α-cristobalite SiO2(101) with 4.9 single silanols per nm², band of the antisymmetric Si-O stretch of O bonded to two Si (one mode per cell) at the reacting site before the step O-SiMe3* + ZnEt2 → O-ZnEt* + SiMe3Et (earlier: SiMe3(NMe2) binds at O-H and loses NMe2 as HNMe2), 1.6 nm² cell
functional: r²SCAN+rVV10
remark: such values missed their lab check in r2SCAN+rVV10
harmonic wavenumber: 1085 cm-1
harmonic wavenumber with D in place of H: 1085 cm-1